First-principles data

Calculations on trigonal Ce2N2S (#164) with PBEsol yield a formation energy of -1.8 eV per atom.
With SevenNet-0+D3(BJ) (machine-learned potential), we obtain for tetragonal CaC4O4 (#141) a formation energy of -1.2 eV per atom.
Calculations on InGa2SbAs2 (Cm) with r2SCAN yield a formation energy of -0.3 eV per atom.
With mBEEF, we obtain for trigonal Al2Pt2YMg (#164) a formation energy of -1.1 eV per atom.
With rVV10, we obtain for rhombohedral Sn2Ge3SeTe4 (#160) a formation energy of -0.2 eV per atom.
Calculations on trigonal WPbRaO6 (#149) with PBEsol yield a formation energy of -2.0 eV per atom.
Calculations on tetragonal TiNaK2OF5 (#107) with WC (remark: doubtful: it includes the strain energy of another functional's geometry) yield a formation energy of -3.0 eV per atom.
Calculations on NaLaSe2 (R-3m) with HSE06 yield a formation energy of -2.0 eV per atom.